First-principles data

Formula  Symmetry  Theory  Remark  Formation enthalpy [eV/atom]
GaAlTe5  I-4  PBEsol+D3(BJ)-ATM  -  -0.2
Ir6SiGe  I-42m  PET-MAD-S 1.6 (machine-learned potential)  -  -0.2
Bi2MgSr2  Cmc2_1  r2SCAN+SOC  -  -0.9
Cu6Zn2MgBa3  C2/m  DFT (LDA)  -  0.0
Ag8Mn  I4/mmm  SevenNet-l3i5 (machine-learned potential)  not the ground state  0.1
TaTiSi  P4/nmm  PET-OMAD-S (machine-learned potential)  -  -0.6
YHfNi4Ga2  P-6m2  DFT-HSE06  -  -0.6
RhMo3  P6_3/mmc  PET-OMat-S (machine-learned potential)  -  0.1
ScGe2TaO6  Amm2  DFT-r2SCAN  -  -2.4
GaPdV  P-62m  DFT-HSE06  -  -0.5
TiReSn2S8  C2/m  r2SCAN+D3(BJ)  -  -0.7
ScRhH6  R-3m  DFT-r2SCAN  -  -0.3
VMoS2Se2  P3m1  HSE06+D3(BJ)  -  -1.0
SnCr2  I4/mmm  PET-OMat-S (machine-learned potential)  -  0.3
NiCoMn2Y2Ge4  C222  DFT-PBEsol  -  -0.6
W6SiAs  Pm-3  PET-MAD-S 1.6 (machine-learned potential)  -  0.1
AgPt6Mg  Fm-3m  DFT-PBEsol  -  -0.3
SnPb5S5Te  P3m1  DFT-HSE06  doubtful: it includes the strain energy of another functional's geometry  -0.5
TiVTa2O8  Imm2  DFT-HSE06  -  -3.0
GaMn2W  Fm-3m  RPA@PBEsol  doubtful: it includes the strain energy of another functional's geometry  0.0
BiLiCa  I4/mmm  WC  -  -0.8
Au4Lu  I4/mmm  PET-OMAD-S (machine-learned potential)  -  -0.4
Al4GaAs4Sb  Imm2  DFT-r2SCAN  -  -0.5
InScLa  P4/nmm  DFT-r2SCAN  -  -0.5
AlIr2TaCa  I-4m2  WC  -  -0.6
Al2Mg2Se5  P-3m1  DFT-r2SCAN  doubtful: it includes the strain energy of another functional's geometry  -1.2
GdPt5Al2  I4/mmm  DFT-PBEsol  -  -1.1
AgCu2Gd3O6  C2/m  DFT-HSE06  -  -2.4
RbLiCaTe2  I-4m2  DFT-r2SCAN  -  -1.4
Li3BiSe3S  Cm  PET-MAD-S 1.6 (machine-learned potential)  -  -0.8
In3Al2GaP5Bi  Cm  DFT-r2SCAN  -  -0.4
RuY2Si  P4/mmm  OFR2  -  -0.5